DFT results

crystal; system; theory; remark; result
reorganized amorphous Ta2O5 surface with OH termination after HF adsorption to a coverage of 4.7 nm⁻²; removal of one surface atom as TaF5(g), 1.27 nm^2 surface supercell; r²SCAN+rVV10; "not checked against measurements; a rebuilt layer, which a real surface needn't reach; an upper bound; one patch of a glass that a learned potential made"; removal energy of the most easily removed site found, with surface species providing any ligands 4.81 eV
SiN(CH3)2(ads) → N(CH3)2(ads) + Si(ads) on Ni-terminated δ-Ni2Si(100) (axes b < a < c); -; optB88-vdW//rev-vdW-DF2; the same calculation in rev-vdW-DF2 missed its lab check; E_a from the adsorbed reactant 0.84 eV
unpassivated Cu(111) surface; reaction RuCp2 → Ru(C5H5)* + C5H5* (dissociative adsorption), periodic surface cell, 0.88 nm²; r²SCAN+rVV10; -; "ZPE(adsorbed state before reaction) − ZPE(separated reactants) -0.01 eV; difference in zero-point energy between the product and the separated reactants (product minus reactants) -0.10 eV"
neutral F atom interacting with a neutral Nb atom in vacuum; lowest electronic state found, relative to the separated-atom limit; scalar-relativistic MP2; not checked against measurements; "pair interaction energy at an interatomic distance of 0.7 Å 235.9 eV; pair interaction energy at an interatomic distance of 0.8 Å 133.1 eV; pair interaction energy at an interatomic distance of 0.9 Å 76.65 eV; pair interaction energy at an interatomic distance of 1 Å 44.53 eV; pair interaction energy at an interatomic distance of 1.1 Å 24.93 eV; pair interaction energy at an interatomic distance of 1.2 Å 12.58 eV"
uncovered (111) face of iridium; "surface Ir atom (bonded to 9 Ir, and to Zr of the adsorbate; level with the adsorbate-free surface's top heavy atom) beside intact adsorbed ZrCl4, θ = 0.98 nm⁻²"; r²SCAN+rVV10; -; "d_min(Ir–Ir) 2.65 angstrom; length of the longest iridium–iridium bond 2.84 angstrom; length of the Ir-Zr bond to the adsorbed species 2.52 angstrom"
Σ3 (11-1)/(-1-15)[1-10] asymmetric tilt boundary in a diamond-cubic Ge bicrystal; -; r2SCAN; "not checked against measurements; may not be converged; may depend on the cell's size"; work of separation per unit area 1.88 J/m²
bixbyite scandium sesquioxide; fluorine-for-oxygen substitution; r2SCAN; this charge state isn't settled; "minimum F–Sc interatomic distance in charge state 0 2.18 angstrom; Δr(F) from the lattice site, q = 0 0.05 angstrom; minimum F–Sc interatomic distance in charge state -1 2.10 angstrom; Δr(F) from the lattice site, q = -1 0.27 angstrom"
rutile titanium(IV) oxide; copper-for-titanium substitution, charge -2, spin 1/2, about C2h symmetry, nucleus: Cu with 6 O at 1.97 to 2.10 Å, part of the defect and with the most spin; PBEsol on HSE06 geometries; not checked against measurements; ⁶³Cu quadrupole coupling constant C_Q -80.1 MHz